DFT results

- bare GaAs(001)-c(4×4)α, reaction H2S(g) → SH* + H* (dissociative adsorption; SH goes to the Ga atom and H to the As atom) at the two atoms of one dimer (bare Ga and bare As), central dimer of the block, 1.28 nm² surface cell: r2SCAN+rVV10 length of the new S-Ga bond in the product 2.22 Å, length of the new H-As bond in the product 1.51 Å